Relaxed structures from a DFT study of an ordered monolayer of the phosphonic acid C6H6F9O3P (R-PO(OH)2 → RPO3H* + ½ H2, R = 1H,1H,2H,2H-perfluorohexyl) on bare Cu(100)

They can include metastable forms, forms that only their symmetry keeps from distorting, and reference structures, such as a clean host or a free molecule. Many lattices were held, and may come from another functional. Learned potentials proposed many of the starting structures, and made any amorphous part.

A slab (6 C, 20 Cu, 9 F, 5 H, 3 O and 1 P atoms), relaxed in rev-vdW-DF2 with the first 10 atoms held:
44
Lattice="-5.035 2.5175 0 -2.5175 -5.035 0 0 0 36" pbc="T T F"
Cu -3.776 -3.776 1
Cu -6.294 -1.259 1
Cu -3.776 -1.259 1
Cu -1.259 -1.259 1
Cu -3.776 1.259 1
Cu -5.035 -2.518 2.78
Cu -2.518 -2.518 2.78
Cu -5.035 0 2.78
Cu -2.518 0 2.78
Cu 0 0 2.78
Cu -3.778 -3.777 4.618
Cu -6.299 -1.274 4.606
Cu -3.761 -1.277 4.637
Cu -1.27 -1.237 4.636
Cu -3.772 1.271 4.61
Cu -5.034 0 6.342
Cu -5.035 -2.485 6.414
Cu -2.469 -2.495 6.432
Cu -5.047 2.483 6.431
Cu -2.562 -0.02 6.458
O -2.482 -3.737 8.176
O -2.557 1.241 8.193
P -3.776 -3.641 9
H -4.024 -1.295 9.162
C -3.825 -2.085 9.908
H -0.714 -0.511 9.959
O -1.209 0.304 10.175
H -2.82 -1.91 10.319
H -5.887 -2.24 10.625
F -5.263 0.263 10.824
C -4.873 -2.073 11.025
C -4.867 -0.732 11.725
H -4.664 -2.858 11.769
F -3.602 -0.389 12.138
F -2.076 -3.255 12.469
C -5.828 -0.655 12.953
F -0.899 -0.798 13.068
F -5.6 -1.748 13.745
C -5.714 0.619 13.849
F -4.457 0.697 14.376
F -2.952 -1.977 14.664
C -1.668 -1.835 15.059
F -1.531 -0.629 15.657
F -6.418 -0.283 15.959

A slab (6 C, 20 Cu, 9 F, 5 H, 3 O and 1 P atoms), relaxed in rev-vdW-DF2 with the first 10 atoms held:
44
Lattice="-5.035 2.5175 0 -2.5175 -5.035 0 0 0 36" pbc="T T F"
Cu -3.776 -3.776 1
Cu -6.294 -1.259 1
Cu -3.776 -1.259 1
Cu -1.259 -1.259 1
Cu -3.776 1.259 1
Cu -5.035 -2.518 2.78
Cu -2.518 -2.518 2.78
Cu -5.035 0 2.78
Cu -2.518 0 2.78
Cu 0 0 2.78
Cu -3.789 -3.799 4.592
Cu -6.294 -1.262 4.615
Cu -1.239 -1.259 4.622
Cu -3.77 -1.218 4.621
Cu -3.794 1.245 4.66
Cu -5.024 -2.528 6.346
Cu -2.551 -2.512 6.309
Cu -7.509 -2.476 6.453
Cu -5.047 -0.054 6.505
Cu -2.517 -0.004 6.477
O -1.269 -0.043 8.169
O -5.117 0.201 8.497
H -3.193 -2.039 8.979
P -0.951 -1.225 9.113
C -2.462 -1.946 9.803
H -2.185 -2.967 10.112
O -5.292 1.864 10.437
H -4.348 2.114 10.363
H -3.525 -0.234 10.652
F -5.161 -2.274 10.758
C -3.061 -1.176 10.985
C -4.124 -2.009 11.666
H -2.289 -0.938 11.732
F -3.633 -3.235 12.048
F -5.505 -0.264 12.469
C -4.759 -1.323 12.918
F -6.677 -2.724 13.06
F -3.741 -0.835 13.694
C -5.665 -2.212 13.826
F -4.936 -3.244 14.341
F -2.012 -2.93 14.652
C -6.316 -1.477 15.044
F -7.131 -2.35 15.681
F -5.367 -1.058 15.91

A slab (6 C, 20 Cu, 9 F, 5 H, 3 O and 1 P atoms), relaxed in rev-vdW-DF2 with the first 10 atoms held:
44
Lattice="-5.035 2.5175 0 -2.5175 -5.035 0 0 0 36" pbc="T T F"
Cu -3.776 -3.776 1
Cu -6.294 -1.259 1
Cu -3.776 -1.259 1
Cu -1.259 -1.259 1
Cu -3.776 1.259 1
Cu -5.035 -2.518 2.78
Cu -2.518 -2.518 2.78
Cu -5.035 0 2.78
Cu -2.518 0 2.78
Cu 0 0 2.78
Cu -3.759 -3.793 4.634
Cu -1.26 -1.265 4.62
Cu -6.302 -1.234 4.64
Cu -3.777 -1.243 4.612
Cu -3.785 1.242 4.606
Cu -5.034 -2.521 6.342
Cu -7.496 -2.503 6.432
Cu -2.522 0.036 6.399
Cu -2.567 -2.543 6.462
Cu -5.054 -0.037 6.461
O -2.555 -1.231 8.141
O -5.015 1.272 8.19
H -3.99 -3.83 8.714
P -1.277 -0.947 8.961
O -1.298 0.58 9.461
H -6.199 -0.406 10.252
H -3.512 -1.985 10.529
C -1.338 -1.864 10.509
H -5.541 0.995 11.148
C -2.695 -1.679 11.2
H -2.851 -0.623 11.471
F -2.496 -3.83 12.23
F -5.08 -3.027 12.203
C -2.791 -2.499 12.473
C -4.217 -2.439 13.101
F -4.56 -1.118 13.224
F -1.879 -2.048 13.399
F -4.249 1.472 14.235
F -1.587 0.59 14.371
C -4.414 -3.12 14.49
C -5.857 -3.035 15.084
F -3.578 -2.539 15.398
F -6.192 -1.755 15.351
F -3.369 1.294 16.237

A slab (6 C, 24 Cu, 9 F, 5 H, 3 O and 1 P atoms), relaxed in rev-vdW-DF2 with the first 12 atoms held:
48
Lattice="5.035 0 0 0 7.5525 0 0 0 36" pbc="T T F"
Cu 1.259 1.259 1
Cu 3.776 1.259 1
Cu 1.259 3.776 1
Cu 3.776 3.776 1
Cu 1.259 6.294 1
Cu 3.776 6.294 1
Cu 0 0 2.78
Cu 2.518 0 2.78
Cu 0 2.518 2.78
Cu 2.518 2.518 2.78
Cu 0 5.035 2.78
Cu 2.518 5.035 2.78
Cu 3.779 1.257 4.642
Cu 1.249 3.751 4.641
Cu 3.769 3.77 4.607
Cu 1.261 6.309 4.611
Cu 3.791 6.306 4.626
Cu 1.253 1.267 4.67
Cu 0.006 5.05 6.386
Cu 2.514 5.028 6.373
Cu 2.541 7.498 6.408
Cu 2.47 2.54 6.464
Cu 5.013 2.563 6.468
Cu 0.039 7.534 6.48
O 3.648 2.453 8.224
O 2.569 0.137 8.619
O 0.021 0.35 8.716
H 1.584 0.373 8.786
P 3.778 1.133 8.993
F 0.819 3.572 10.261
C 3.516 1.406 10.764
H 2.63 2.052 10.846
F 3.84 4.145 10.992
H 3.255 0.42 11.175
C 4.975 3.444 11.319
H 0.556 1.404 11.446
F 1.774 5.885 11.433
C 4.666 1.978 11.597
F 4.761 6.343 12.154
C 0.885 5.67 12.441
C 0.576 4.144 12.563
H 4.397 1.879 12.661
F 1.742 3.483 12.867
F 1.788 0.074 13.442
F 4.755 3.992 13.625
C 1.462 6.337 13.737
F 2.572 5.71 14.17
F 0.547 6.353 14.727

A slab (6 C, 24 Cu, 9 F, 5 H, 3 O and 1 P atoms), relaxed in rev-vdW-DF2 with the first 12 atoms held:
48
Lattice="2.5175 7.5525 0 -5.035 0 0 0 0 36" pbc="T T F"
Cu -3.776 1.259 1
Cu -1.259 1.259 1
Cu -1.259 3.776 1
Cu 1.259 3.776 1
Cu -1.259 6.294 1
Cu 1.259 6.294 1
Cu -2.518 0 2.78
Cu 0 0 2.78
Cu -2.518 2.518 2.78
Cu 0 2.518 2.78
Cu -2.517 5.035 2.78
Cu 0 5.035 2.78
Cu -3.779 1.261 4.647
Cu -3.762 3.76 4.623
Cu -1.268 3.761 4.631
Cu -1.267 6.3 4.614
Cu 1.266 6.317 4.639
Cu -1.263 1.257 4.666
Cu 0.006 2.569 6.403
Cu -2.517 5.026 6.388
Cu 0.009 5.04 6.383
Cu -0.014 7.511 6.419
Cu -2.501 2.527 6.507
Cu 2.48 7.538 6.487
O -4.19 0.071 8.321
O -2.566 2.086 8.553
H -0.955 2.164 8.9
O 0.019 2.448 8.891
P -3.835 1.373 9.041
H -2.613 6.995 10.596
C -3.602 1.022 10.8
H -2.539 0.747 10.894
F -0.349 5.776 10.991
H -3.726 1.966 11.347
C -1.987 7.459 11.375
F -2.87 4.755 11.815
C -1.126 6.363 11.971
F -0.678 3.288 12.106
H -0.129 0.293 12.167
C -1.926 5.234 12.687
F -0.252 6.904 12.903
C -1.093 4.014 13.193
F -2.967 2.546 13.575
F -2.565 5.796 13.762
F -0.002 4.458 13.878
C -1.832 3.015 14.143
F -1.006 1.963 14.373
F -2.135 3.589 15.323

A slab (6 C, 24 Cu, 9 F, 5 H, 3 O and 1 P atoms), relaxed in rev-vdW-DF2 with the first 12 atoms held:
48
Lattice="5.035 0 0 0 7.5525 0 0 0 36" pbc="T T F"
Cu 1.259 1.259 1
Cu 3.776 1.259 1
Cu 1.259 3.776 1
Cu 3.776 3.776 1
Cu 1.259 6.294 1
Cu 3.776 6.294 1
Cu 0 0 2.78
Cu 2.518 0 2.78
Cu 0 2.518 2.78
Cu 2.518 2.518 2.78
Cu 0 5.035 2.78
Cu 2.518 5.035 2.78
Cu 3.766 1.251 4.648
Cu 1.238 3.764 4.617
Cu 3.769 3.766 4.621
Cu 1.287 6.314 4.637
Cu 3.781 6.308 4.626
Cu 1.27 1.253 4.657
Cu 2.475 2.562 6.404
Cu 0.004 5.042 6.39
Cu 2.517 5.036 6.389
Cu 0.052 7.521 6.398
Cu 4.991 2.53 6.455
Cu 2.566 7.514 6.579
O 4.861 2.025 8.44
O 3.105 0.103 8.604
O 2.413 2.569 8.666
H 1.452 2.26 8.76
P 3.558 1.478 9.055
H 4.642 3.609 10.342
C 3.767 1.669 10.843
H 4.632 1.05 11.135
C 4.008 3.164 11.128
H 3.056 3.714 11.123
H 2.885 1.288 11.379
F 0.903 5.286 11.664
C 4.698 3.427 12.446
F 3.871 5.66 12.382
F 0.875 2.748 12.505
C 5.017 4.947 12.63
F 1.713 7.343 13.183
F 3.945 2.987 13.508
F 4.747 0.106 14.035
C 0.535 5.4 14.015
C 0.846 6.931 14.14
F 1.69 4.72 14.272
F 4.655 5.11 14.984
F 1.401 7.162 15.348

A slab (6 C, 24 Cu, 9 F, 5 H, 3 O and 1 P atoms), relaxed in rev-vdW-DF2 with the first 12 atoms held:
48
Lattice="-5.035 5.035 0 -2.5175 -5.035 0 0 0 36" pbc="T T F"
Cu -3.776 -1.259 1
Cu -1.259 -1.259 1
Cu -6.294 1.259 1
Cu -3.776 1.259 1
Cu -1.259 1.259 1
Cu -3.776 3.776 1
Cu -2.518 -2.517 2.78
Cu -5.035 0 2.78
Cu -2.518 0 2.78
Cu 0 0 2.78
Cu -5.035 2.518 2.78
Cu -2.518 2.518 2.78
Cu -6.284 -1.263 4.624
Cu -3.785 -1.264 4.63
Cu -1.262 -1.256 4.625
Cu -6.263 1.26 4.616
Cu -3.773 1.257 4.635
Cu -1.292 1.26 4.624
Cu -2.529 -4.995 6.377
Cu -2.505 -2.563 6.38
Cu -5.083 0.009 6.417
Cu -5.001 -2.543 6.46
Cu -2.465 -0.071 6.476
Cu -5.075 2.593 6.454
O -3.828 -0.06 8.116
O -3.758 2.526 8.21
H -6.276 1.231 9.019
P -3.927 1.207 8.98
C -5.519 1.152 9.823
H -2.057 1.672 10.042
O -2.867 1.134 10.172
H -5.617 0.15 10.267
F -2.976 -2.359 10.407
H -5.534 3.253 10.447
C -5.711 2.252 10.873
C -2.096 -2.818 11.397
F -2.479 -4.109 11.683
H -5.017 2.112 11.718
F -4.351 -0.779 12.188
F -1.738 -0.758 12.521
C -2.343 -1.97 12.68
F -4.56 -2.862 12.923
C -3.839 -1.71 13.053
F -1.735 -2.62 13.725
C -4.075 -1.17 14.501
F -5.366 -0.781 14.614
F -3.278 -0.105 14.748
F -3.832 -2.128 15.419

A slab (6 C, 28 Cu, 9 F, 5 H, 3 O and 1 P atoms), relaxed in rev-vdW-DF2 with the first 14 atoms held:
52
Lattice="-7.5525 2.5175 0 -2.5175 -5.035 0 0 0 36" pbc="T T F"
Cu -3.776 -3.776 1
Cu -8.811 -1.259 1
Cu -6.294 -1.259 1
Cu -3.776 -1.259 1
Cu -1.259 -1.259 1
Cu -6.294 1.259 1
Cu -3.776 1.259 1
Cu -7.553 -2.517 2.78
Cu -5.035 -2.518 2.78
Cu -2.518 -2.518 2.78
Cu -7.553 0 2.78
Cu -5.035 0 2.78
Cu -2.518 0 2.78
Cu 0 0 2.78
Cu -6.307 -3.769 4.617
Cu -3.76 -3.793 4.611
Cu -1.246 -1.269 4.619
Cu -3.791 -1.241 4.614
Cu -8.794 -1.273 4.675
Cu -6.305 -1.241 4.673
Cu -6.293 1.257 4.662
Cu -4.992 -2.543 6.395
Cu -2.553 -2.493 6.4
Cu -2.519 -0.001 6.375
Cu -2.547 -4.966 6.473
Cu -7.487 -2.501 6.476
Cu -5.009 -0.066 6.492
Cu -7.605 -0.022 6.489
O -7.588 1.287 8.179
O -4.986 1.255 8.214
P -6.298 1.367 9.004
H -8.501 -1.331 9.234
H -3.381 -4.208 9.778
C -8.805 -2.123 9.94
O -6.382 0.164 10.066
H -5.502 -0.198 10.296
F -2.135 -1.97 10.529
C -2.614 -4.313 10.563
H -8.014 -2.197 10.704
F -4.853 -2.584 11.003
C -2.537 -3.017 11.342
H -0.427 -0.071 11.253
F -3.913 -0.227 11.687
C -3.889 -2.592 11.988
F -1.607 -3.12 12.359
C -3.919 -1.19 12.674
F -4.239 -3.531 12.92
F -6.311 -1.246 12.915
F -2.817 -1.018 13.45
C -5.172 -0.92 13.571
F -5.212 0.397 13.875
F -5.105 -1.628 14.715

A slab (6 C, 28 Cu, 9 F, 5 H, 3 O and 1 P atoms), relaxed in rev-vdW-DF2 with the first 14 atoms held:
52
Lattice="-7.5525 2.5175 0 -2.5175 -5.035 0 0 0 36" pbc="T T F"
Cu -3.776 -3.776 1
Cu -8.811 -1.259 1
Cu -6.294 -1.259 1
Cu -3.776 -1.259 1
Cu -1.259 -1.259 1
Cu -6.294 1.259 1
Cu -3.776 1.259 1
Cu -7.553 -2.517 2.78
Cu -5.035 -2.518 2.78
Cu -2.518 -2.518 2.78
Cu -7.553 0 2.78
Cu -5.035 0 2.78
Cu -2.518 0 2.78
Cu 0 0 2.78
Cu -6.311 -3.754 4.622
Cu -3.764 -3.803 4.619
Cu -3.776 -1.258 4.587
Cu -6.311 -1.249 4.629
Cu -8.811 -1.274 4.655
Cu -1.223 -1.261 4.656
Cu -6.306 1.269 4.69
Cu -4.996 -2.529 6.385
Cu -2.542 -2.462 6.365
Cu -5.013 -0.034 6.398
Cu -2.566 0.014 6.402
Cu -7.491 -2.583 6.489
Cu -7.551 0.002 6.495
Cu -0.067 0.018 6.532
O -7.57 -1.26 8.159
O -9.906 -2.311 8.513
H -2.002 -1.814 8.97
P -8.75 -1.523 9.12
C -1.758 -2.476 9.823
H -3.786 -3.188 10.147
F -3.905 -0.547 10.227
H -5.626 1.785 10.339
O -8.217 -2.278 10.428
H -8.474 0.508 10.365
C -2.981 -2.695 10.716
C -3.521 -1.393 11.261
F -6.254 0.049 11.365
H -2.734 -3.344 11.573
F -5.588 -2.516 11.595
F -2.557 -0.715 11.982
C -4.757 -1.609 12.192
C -5.594 -0.335 12.513
F -4.761 0.674 12.89
F -4.314 -2.148 13.372
F -7.504 -1.519 13.374
C -6.682 -0.479 13.625
F -7.419 0.658 13.649
F -6.111 -0.647 14.835

A slab (6 C, 28 Cu, 9 F, 5 H, 3 O and 1 P atoms), relaxed in rev-vdW-DF2 with the first 14 atoms held:
52
Lattice="-7.5525 2.5175 0 -2.5175 -5.035 0 0 0 36" pbc="T T F"
Cu -3.776 -3.776 1
Cu -8.811 -1.259 1
Cu -6.294 -1.259 1
Cu -3.776 -1.259 1
Cu -1.259 -1.259 1
Cu -6.294 1.259 1
Cu -3.776 1.259 1
Cu -7.553 -2.517 2.78
Cu -5.035 -2.518 2.78
Cu -2.518 -2.518 2.78
Cu -7.553 0 2.78
Cu -5.035 0 2.78
Cu -2.518 0 2.78
Cu 0 0 2.78
Cu -3.794 -3.761 4.616
Cu -8.785 -1.254 4.642
Cu -6.292 -1.263 4.645
Cu -3.807 -1.264 4.645
Cu -1.244 -1.267 4.609
Cu -3.782 1.25 4.649
Cu -6.282 1.265 4.642
Cu -2.54 -4.972 6.398
Cu -7.576 -2.514 6.442
Cu -2.522 -2.513 6.411
Cu -2.489 -0.06 6.398
Cu -4.983 -2.597 6.501
Cu -4.994 -0.025 6.456
Cu -7.61 0.077 6.454
O -6.344 0.037 8.142
O -6.212 -2.557 8.253
P -6.489 -1.242 8.983
O -7.99 -1.378 9.532
H -3.913 0.155 9.474
H -3.479 -1.56 9.706
H -8.432 -0.52 9.694
C -3.999 -0.703 10.164
C -5.467 -1.046 10.458
F -4.028 -4.068 10.602
F -1.232 -1.227 10.7
H -5.937 -0.232 11.033
H -5.552 -1.966 11.054
C -1.765 -0.142 11.364
C -3.311 -0.325 11.461
F -3.821 0.875 11.932
F -6.41 1.884 11.91
F -1.8 -3.518 12.055
F -3.555 -1.268 12.441
C -9.564 -2.201 12.633
C -1.016 -0.004 12.734
F -1.114 -1.175 13.425
F -4.117 -4.042 13.459
F -9.037 -2.177 13.875
